Mn3Co3In2N2 in Pmmm by MACE-MPA-0 (machine-learned potential) -> E_form -0.18 eV atom⁻¹
HfSiO₄ in Cmmm, applied [010]–[100] shear of +4.5% by SCAN -> hole effective mass (harmonic mean over directions) 1.792 m_0, E(ε) − E(0) 4.929 meV per atom, shear component of the stress tensor 3.518 GPa